| Crystal | Space group | Functional | Mass per unit volume [g/cm³] | ΔE vs. competing phases [meV/atom] | E_coh [eV per atom] | Total density of states (TDOS) at EF [per eV per atom] |
|---|---|---|---|---|---|---|
| Ca1 Co1 Ru1 Si2 Y1 | P-4m2 | r²SCAN | 5.14 | 42 | 5.11 | 0.54 |